First-principles data

compound & space group & system & theory & remark & result \\
\hline
NaCl-type CdTe & - & (001) plane strained biaxially by +1% & LDA & doubtful: it includes the strain energy of another functional's geometry & energy difference ΔE with respect to the unstrained lattice 5.406 meV per atom \\
ordered Ge$_{0.125}$Si$_{0.875}$ & P-43m & (001) plane strained biaxially by -2.4% & GFN1-xTB (tight binding) & - & energy difference ΔE with respect to the unstrained lattice 10.89 meV per atom; ⟨σ$_{∥}$⟩ (tension positive) -3.350 GPa \\
ordered Mg$_{0.5}$Hg$_{0.5}$Se & R3m & (10-10) plane strained biaxially by +1% & LDA & - & energy difference ΔE with respect to the unstrained lattice 1.084 meV per atom; ⟨σ$_{∥}$⟩ (tension positive) 0.664 GPa \\
Sr$_{2}$ScTaO$_{6}$ & P4/mmm & applied [110]–[001] shear of +5.4% & LDA & - & energy difference ΔE with respect to the unstrained lattice 9.123 meV per atom; tangential stress 4.276 GPa \\
CdHgSSe & P3m1 & (0001) plane strained biaxially by -1% & Stillinger-Weber (force field) & - & energy difference ΔE with respect to the unstrained lattice 1.922 meV per atom; ⟨σ$_{∥}$⟩ (tension positive) -1.184 GPa \\
ordered LiCl$_{0.5}$I$_{0.5}$ & R-3m & (10-10) plane strained biaxially by -2.4% & LDA & - & energy difference ΔE with respect to the unstrained lattice 4.995 meV per atom; ⟨σ$_{∥}$⟩ (tension positive) -1.630 GPa \\
ordered In$_{0.25}$Ga$_{0.75}$P & R3m & (11-20) plane strained biaxially by +2.4% & GFN1-xTB (tight binding) & - & energy difference ΔE with respect to the unstrained lattice 11.54 meV per atom; ⟨σ$_{∥}$⟩ (tension positive) 3.242 GPa \\
WTiO$_{4}$ & Cmmm & under uniaxial strain of +4.5% in the [100] direction, other dimensions fixed & PET-OMAD-S (machine-learned potential) & - & energy difference ΔE with respect to the unstrained lattice 36.14 meV per atom; tension-positive uniaxial stress 22.82 GPa \\